At the r2SCAN+rVV10 level, wz-AlN:Ca,Ge with 12.5% Ca and 12.5% Ge as percentages of all cation sites (unstressed, one Al$_{36}$Ca$_{6}$Ge$_{6}$N$_{48}$ SQS, +P to −P along the lowest unconstrained path located, 48 f.u. switched) (remark: not checked against measurements) shows a polarisation switching barrier of 66.5 meV per formula unit.
At the r2SCAN+rVV10 level, polar orthorhombic (Pca21) HfO$_{2}$ ((011)-oriented film under -1% epitaxial (biaxial) strain, coherent polarization switching through the tetragonal phase) (remark: not checked against measurements) shows a polarisation switching barrier of 83.3 meV per formula unit, a ferroelectric polarization P$_{s}$ along c, half of the total reversal 2P_s of 56.1 μC/cm² and an out-of-plane component of the spontaneous polarization (P$_{s}$) of 40.0 μC/cm².
According to DFT (PBEsol), wurtzite ZnO with Cd on 4.17% of the cation sites (stress-free, one quasi-random Zn46Cd2O48 cell, uniform polarization reversal through the layered hexagonal structure) (remark: not checked against measurements) has a polarisation switching barrier of 120.7 meV per formula unit, a ΔE(reversed − initial), same dopant site occupancy of 0.0 meV per formula unit and a ferroelectric polarization P$_{s}$ along c, half of the total reversal 2P_s of 84.8 μC/cm².
According to HSE06 on r2SCAN+rVV10 geometries, wz-Al$_{0.83}$Sc$_{0.17}$N with a cation-site Ga concentration of 16.7% (unstressed, one Al$_{32}$Sc$_{8}$Ga$_{8}$N$_{48}$ SQS, +P to −P along the lowest unconstrained path located, 48 f.u. switched) (remark: not checked against measurements) has a polarisation switching barrier of 76.1 meV per formula unit.
According to DFT (PBEsol), wurtzite AlN with Sc on 16.7% of the cation sites ((0001) film at -3% biaxial strain, one quasi-random Al40Sc8N48 cell, lowest unconstrained path found for polarization reversal in 48 formula units) (remark: not checked against measurements) has a polarisation switching barrier of 85.3 meV per formula unit.
According to r2SCAN+rVV10, cation-codoped polar orthorhombic Hf$_{0.5}$Zr$_{0.5}$O$_{2}$ containing Gd (3.12% of cation sites) and Ta (3.12% of cation sites) (σ = 0, Hf$_{15}$Zr$_{15}$GdTaO$_{64}$ SQS (one configuration), homogeneous P reversal through P4_2/nmc) (remark: not checked against measurements) has a polarisation switching barrier of 57.1 meV per formula unit, a ΔE(reversed − initial), same dopant site occupancy of -1.7 meV per formula unit and a ferroelectric polarization P$_{s}$ along c, half of the total reversal 2P_s of 53.6 μC/cm².
At the DFT-LDA level, Hf$_{0.5}$Zr$_{0.5}$O$_{2}$ (polar orthorhombic Pca2₁) doped with Dy on 6.25% of the cation sublattice and charge-balanced by vacancies on 1.56% of O sites (fully relaxed at zero stress, one Hf$_{15}$Zr$_{15}$Dy$_{2}$O$_{63}$ special quasirandom structure, uniform switching path that exchanges the polar and spacer layers) (remark: not checked against measurements) shows a polarisation switching barrier of 42.5 meV per formula unit, a ΔE(reversed − initial), same dopant site occupancy of 18.3 meV per formula unit and a ferroelectric polarization P$_{s}$ along c, half of the total reversal 2P_s of 51.1 μC/cm².
According to r2SCAN+rVV10, Pca2₁ Hf$_{0.5}$Zr$_{0.5}$O$_{2}$ with 3.12% Ta on cation sites and 1.56% N on anion sites (unstressed, one Zr$_{16}$Hf$_{15}$TaO$_{63}$N SQS, +P to −P along the lowest unconstrained path located, 32 f.u. switched) (remark: not checked against measurements) has a polarisation switching barrier of 55.7 meV per formula unit.
At the DFT (PBEsol) level, wz-Ga$_{0.75}$Sc$_{0.25}$N with a cation-site La concentration of 16.7% (unstressed, one Ga$_{28}$Sc$_{12}$La$_{8}$N$_{48}$ SQS, +P to −P along the lowest unconstrained path located, 48 f.u. switched) (remark: not checked against measurements) shows a polarisation switching barrier of 32.4 meV per formula unit.
At the r2SCAN+rVV10 level, cation-codoped polar orthorhombic HfO$_{2}$ containing Sc (12.5% of cation sites) and Ta (12.5% of cation sites) (unstressed, one Hf$_{24}$Sc$_{4}$Ta$_{4}$O$_{64}$ SQS, +P to −P along the lowest unconstrained path located, 32 f.u. switched) (remark: not checked against measurements) shows a polarisation switching barrier of 54.3 meV per formula unit.
According to r2SCAN meta-GGA, wz-GaN with a cation-site Gd concentration of 16.7% (biaxially strained (+3%) (0001) film, single Ga$_{40}$Gd$_{8}$N$_{48}$ SQS, coherent polarization reversal through the layered hexagonal phase) (remark: not checked against measurements) has a polarisation switching barrier of 340.2 meV per formula unit and a ΔE(reversed − initial), same dopant site occupancy of 1.2 meV per formula unit.
At the r2SCAN+rVV10 level, wz-GaN with a cation-site Y concentration of 16.7% ((0001)-oriented film at +3% biaxial strain, single Ga$_{40}$Y$_{8}$N$_{48}$ special quasirandom structure, lowest unconstrained polarization-switching path found for 48 formula units) (remark: not checked against measurements) shows a polarisation switching barrier of 76.3 meV per formula unit.
According to HSE06 on r2SCAN+rVV10 geometries, wurtzite Ga0.75Sc0.25N with Y on 16.7% of the cation sites (stress-free, one quasi-random Ga28Sc12Y8N48 cell, lowest unconstrained path found for polarization reversal in 48 formula units) (remark: not checked against measurements) has a polarisation switching barrier of 56.3 meV per formula unit.
At the DFT (PBEsol) level, ZrO$_{2}$ (polar orthorhombic Pca2₁) doped with Sb on 6.25% of the cation sublattice and charge-balanced by vacancies on 1.56% of O sites (σ = 0, Zr$_{30}$Sb$_{2}$O$_{63}$ SQS (one configuration), homogeneous P reversal through P4_2/nmc) (remark: not checked against measurements) shows a polarisation switching barrier of 40.7 meV per formula unit, a ΔE(reversed − initial), same dopant site occupancy of 32.3 meV per formula unit and a ferroelectric polarization P$_{s}$ along c, half of the total reversal 2P_s of 46.3 μC/cm².
At the r2SCAN+rVV10 level, Ce-alloyed polar Pca2₁ Hf$_{0.5}$Zr$_{0.5}$O$_{2}$ with Ce on 9.38% of cation sites (σ = 0, Zr$_{15}$Hf$_{14}$Ce$_{3}$O$_{64}$ SQS (one configuration), homogeneous P reversal through P4_2/nmc) (remark: not checked against measurements) shows a polarisation switching barrier of 43.0 meV per formula unit, a ΔE(reversed − initial), same dopant site occupancy of 2.9 meV per formula unit and a ferroelectric polarization P$_{s}$ along c, half of the total reversal 2P_s of 50.0 μC/cm².
According to DFT (PBEsol), cation-codoped polar orthorhombic ZrO$_{2}$ containing In (3.12% of cation sites) and Ta (3.12% of cation sites) (fully relaxed, one Zr$_{30}$InTaO$_{64}$ SQS, uniform shift-across (SA) switching path through Pbcm, O passing through the cation planes) (remark: not checked against measurements) has a polarisation switching barrier of 135.1 meV per formula unit, a ΔE(reversed − initial), same dopant site occupancy of -0.2 meV per formula unit and a ferroelectric polarization P$_{s}$ along c, half of the total reversal 2P_s of 66.6 μC/cm².
According to DFT-LDA, ZrO$_{2}$ (polar orthorhombic Pca2₁) doped with Nd on 6.25% of the cation sublattice and charge-balanced by vacancies on 1.56% of O sites (fully relaxed at zero stress, one Zr$_{30}$Nd$_{2}$O$_{63}$ special quasirandom structure, uniform switching path that exchanges the polar and spacer layers) (remark: not checked against measurements) has a polarisation switching barrier of 29.1 meV per formula unit, a ΔE(reversed − initial), same dopant site occupancy of 22.4 meV per formula unit and a ferroelectric polarization P$_{s}$ along c, half of the total reversal 2P_s of 48.5 μC/cm².
At the HSE06 on r2SCAN+rVV10 geometries level, polar orthorhombic (Pca21) ZrO2 with Sr on 3.12% of the cation sites and compensating vacancies on 1.56% of the O sites ((001) film at 0% biaxial strain, one quasi-random Zr31SrO63 cell, uniform polarization reversal through the tetragonal structure) (remark: not checked against measurements) shows a polarisation switching barrier of 35.5 meV per formula unit.
According to r2SCAN+rVV10, wurtzite ZnO with Mg on 33.3% of the cation sites (stress-free, one quasi-random Zn32Mg16O48 cell, lowest unconstrained path found for polarization reversal in 48 formula units) (remark: not checked against measurements; its saddle is one of uniform reversal) has a polarisation switching barrier of 51.1 meV per formula unit.
According to HSE06 on r2SCAN+rVV10 geometries, cation-codoped polar orthorhombic Hf$_{0.5}$Zr$_{0.5}$O$_{2}$ containing In (3.12% of cation sites) and Ta (3.12% of cation sites) (σ = 0, Hf$_{15}$Zr$_{15}$InTaO$_{64}$ SQS (one configuration), homogeneous P reversal through P4_2/nmc) (remark: not checked against measurements) has a polarisation switching barrier of 57.9 meV per formula unit.
According to r2SCAN+rVV10, Hf$_{0.5}$Zr$_{0.5}$O$_{2}$ (polar orthorhombic Pca2₁) doped with Lu on 12.5% of the cation sublattice and charge-balanced by vacancies on 3.12% of O sites (fully relaxed at zero stress, one Hf$_{14}$Zr$_{14}$Lu$_{4}$O$_{62}$ special quasirandom structure, uniform switching path that exchanges the polar and spacer layers) (remark: not checked against measurements) has a polarisation switching barrier of 40.2 meV per formula unit, a ΔE(reversed − initial), same dopant site occupancy of 36.4 meV per formula unit and a ferroelectric polarization P$_{s}$ along c, half of the total reversal 2P_s of 41.7 μC/cm².
At the DFT-LDA level, Pca2₁ ZrO$_{2}$ with 3.12% Gd on cation sites and 1.56% F on anion sites (fully relaxed at zero stress, one Zr$_{31}$GdO$_{63}$F special quasirandom structure, uniform switching path that exchanges the polar and spacer layers) (remark: not checked against measurements) shows a polarisation switching barrier of 45.0 meV per formula unit, a ΔE(reversed − initial), same dopant site occupancy of 16.4 meV per formula unit and a ferroelectric polarization P$_{s}$ along c, half of the total reversal 2P_s of 54.8 μC/cm².
At the HSE06 on r2SCAN+rVV10 geometries level, polar orthorhombic (Pca21) Hf0.5Zr0.5O2 with Ce on 18.8% of the cation sites (stress-free, one quasi-random Hf13Zr13Ce6O64 cell, uniform polarization reversal through the tetragonal structure) (remark: not checked against measurements) shows a polarisation switching barrier of 24.6 meV per formula unit.
At the HSE06 on r2SCAN+rVV10 geometries level, Hf$_{0.5}$Zr$_{0.5}$O$_{2}$ (polar orthorhombic Pca2₁) doped with Sc on 6.25% of the cation sublattice and charge-balanced by vacancies on 1.56% of O sites (biaxially strained (-3%) (111) film, single Hf$_{15}$Zr$_{15}$Sc$_{2}$O$_{63}$ SQS, coherent polarization reversal through the tetragonal structure) (remark: not checked against measurements; probably an upper bound) shows a polarisation switching barrier of 13.6 meV per formula unit.